| formula | symmetry | case | method | remark | result |
|---|---|---|---|---|---|
| Ca₂RhAl₃ | P6₃/mmc, #194 | neutral Al antisite on the Rh site (Al_{Rh}), 36-atom supercell | PBEsol | - | average DOS within approximately ±0.4 eV of the Fermi level 0.469 states/eV per atom |
| CoCrO₄ | Cmcm, #63 | (110) surface, 4.5 Å thick film | HSE06 | - | valence band maximum below the vacuum level 8.58 eV |
| CaAl₂O₄ | P2₁/m, #11 | (010) surface, 5.7 Å thick film | LDA | - | valence band maximum below the vacuum level 5.69 eV |
| A15 Nb3Ge | Pm-3n | Re substituting for Nb, 1 in 24 | SCAN+rVV10 | doubtful: it includes the strain energy of another functional's geometry | substitutional energy -0.16 eV |
| TiPdAl | P6₃/mmc, #194 | - | MACE-MPA-0 (machine-learned potential) | - | K0 129 GPa |
| ordered Cd₀.₇₅Hg₀.₂₅S | Pm-3m, #221 | - | r²SCAN | - | R(589 nm) 27.93 %; refractive index at 589 nm 3.235; refractive index at 193 nm 1.469; extinction coefficient κ (λ = 193 nm) 1.823 |
| ordered CdS₀.₂₅Se₀.₇₅ | P3m1, #156 | Hg on the Cd site (Hg_{Cd}) (site 3 of 8), substitution level 1/24 | r²SCAN | - | length of lattice vector a 4.296 Å; length of lattice vector c 28.02 Å; average nearest-neighbor distance at the 4-coordinate dopant site 2.668 Å; relative change in mean atomic volume 0.121 % |
| Hf2Ti2VN5 | R-3m | - | r²SCAN | - | length of lattice vector a 3.072 Å; length of lattice vector c 37.37 Å |